## monoclinic CsZnAs (C2/m, No. 12)
MS0 results
volume: 33 Å³/atom

## monoclinic Cu2CdSiS3Se (Cm, No. 8)
BLYP+U results
volume: 22 Å³/atom

## tetragonal WMo2Ni (I4/mmm, No. 139)
AM05 results
volume: 14 Å³/atom

## tetragonal InBSb2 (P-4m2, No. 115)
vdW-DF-cx results
volume: 26 Å³/atom

## orthorhombic La2Br4ICl (Amm2, No. 38)
HISS results
volume: 35 Å³/atom

## chalcopyrite ZnSiSb2
GGA-PBEsol results
volume: 27 Å³/atom

## rhombohedral GdTlS2 (R-3m, No. 166)
GGA-PBEsol results
volume: 26 Å³/atom

## monoclinic In2Al2N3P (Cm, No. 8), under uniaxial strain of +0.5% in the [001] direction
DFT-LDA results
volume: 15 Å³/atom